Computed values

Crystal & Symmetry & Case & Functional & Remark & Result \\
\hline
a-InGaZnO4 cooled at a rate of 3 × 10¹² K/s & - & Zn atom (neighbours O at 1.90, 1.94 and 1.98 Å; nearest metal In at 2.93 Å; 2.08 Å from the defect) at an O vacancy (charge +1; the missing O was bonded to 1 Ga and 3 Zn; nearest metals Ga at 1.9 Å, Zn at 2.1 Å, Zn at 2.8 Å, Zn at 3.1 Å and Ga at 3.3 Å) & HSE06 on r²SCAN geometries & not checked against measurements; a learned potential made the glass; it may ionize in a larger cell; the isotropic part lacks core polarization; this form is never the stable one in HSE06 & a_iso(⁶⁷Zn) 39.2 MHz; principal ⁶⁷Zn HFCC (smallest in magnitude) 35.7 MHz; principal ⁶⁷Zn HFCC (middle in magnitude) 37.9 MHz; ⁶⁷Zn hyperfine principal value (largest in magnitude) 43.9 MHz \\
α-quartz SiO2 & P3221 & As on Si's site next to interstitial H, charge -1, spin 1/2, about C1 symmetry, nucleus: Si with 4 O at 1.58 to 1.63 Å, 2.94 Å from the atom with the most spin & r²SCAN on HSE06 geometries & this charge is never the stable one; the isotropic part lacks core polarization & ²⁹Si isotropic hyperfine coupling constant -25.5 MHz; A_dip(²⁹Si) (A∥ = A_iso + 2A_dip) -1.99 MHz \\